Computed values

crystal & symmetry & case & theory & result \\
\hline
ordered Sn0.5Ge0.5Se0.125S0.875 & No. 1 & - & r²SCAN+rVV10 & V/N 23.2 Å³/atom \\
Ba2CuO7Si2 & No. 113 & Sb substitutional on Si, 1 in every 8 substituted & PET-OMat-S+D3(BJ) (machine-learned potential) & substitution energy 5.43 eV \\